{"formula": "anticotunnite lithium sulphide", "xc": "TASK", "theoretical energy difference ΔE_g between the smallest direct and fundamental band gaps in TASK [eV]": 0.22}
{"formula": "spinel indium zinc sulfide", "xc": "TASK", "theoretical energy difference ΔE_g between the smallest direct and fundamental band gaps in TASK [eV]": 0.13}